{"formula": "rhombohedral SeSn2Te2", "sg": "R-3m, no. 166", "xc": "r2SCAN+rVV10", "volume per atom [A^3/atom]": 29.8}